First-principles data

According to DFT (r2SCAN), TiNaKF6 (P312) has an electrons per atom (filled shells, K 3p) of 6.0, a band centre from the valence band top (filled shells, K 3p) of -8.63 eV, an electrons per atom (filled shells, Ti 3d) of 1.7, a band centre from the valence band top (filled shells, Ti 3d) of -2.27 eV, an electrons per atom (filled shells, F 2p) of 5.6 and a band centre from the valence band top (filled shells, F 2p) of -1.07 eV.
At the DFT (r2SCAN) level, ScPdAs (P63mc) shows an electrons per atom (filled shells, Sc 3d) of 1.8, a band centre from the Fermi level (filled shells, Sc 3d) of -3.14 eV, an electrons per atom (filled shells, Pd 4d) of 9.2, a band centre from the Fermi level (filled shells, Pd 4d) of -4.13 eV, an electrons per atom (filled shells, As 4s) of 1.6 and a band centre from the Fermi level (filled shells, As 4s) of -12.40 eV.
At the DFT (r2SCAN) level, Ni4Sc2YGe4 (Immm) shows an electrons per atom (filled shells, Y 4d) of 2.3, a band centre from the Fermi level (filled shells, Y 4d) of -2.80 eV, an electrons per atom (filled shells, Sc 3d) of 1.9, a band centre from the Fermi level (filled shells, Sc 3d) of -2.26 eV, an electrons per atom (filled shells, Ni 3d) of 8.9 and a band centre from the Fermi level (filled shells, Ni 3d) of -2.04 eV.
At the DFT (r2SCAN) level, AgTi4N2 (Cmcm) shows an electrons per atom (filled shells, Ti 3d) of 2.7, a band centre from the Fermi level (filled shells, Ti 3d) of -2.18 eV, an electrons per atom (filled shells, Ag 4d) of 9.6, a band centre from the Fermi level (filled shells, Ag 4d) of -5.74 eV, an electrons per atom (filled shells, N 2p) of 4.2 and a band centre from the Fermi level (filled shells, N 2p) of -5.07 eV.
According to DFT (r2SCAN), InZnAg6 (R-3) has an electrons per atom (filled shells, In 5p) of 2.7 and a band centre from the Fermi level (filled shells, In 5p) of -3.24 eV.
At the DFT (r2SCAN) level, Sc3Co2Ga7 (P2/m) shows an electrons per atom (filled shells, Sc 3d) of 1.8, a band centre from the Fermi level (filled shells, Sc 3d) of -1.84 eV, an electrons per atom (filled shells, Co 3d) of 8.0, a band centre from the Fermi level (filled shells, Co 3d) of -1.65 eV, an electrons per atom (filled shells, Ga 4s) of 1.1 and a band centre from the Fermi level (filled shells, Ga 4s) of -6.55 eV.
At the DFT (r2SCAN) level, InSn4 (Cmmm) shows an electrons per atom (filled shells, Sn 5p) of 2.4 and a band centre from the Fermi level (filled shells, Sn 5p) of -3.18 eV.
According to DFT (r2SCAN), K2Zr3OF12 (R-3m) has an electrons per atom (filled shells, K 3p) of 6.0, a band centre from the valence band top (filled shells, K 3p) of -9.33 eV, an electrons per atom (filled shells, Zr 4d) of 1.5, a band centre from the valence band top (filled shells, Zr 4d) of -3.07 eV, an electrons per atom (filled shells, O 2p) of 4.9 and a band centre from the valence band top (filled shells, O 2p) of -0.90 eV.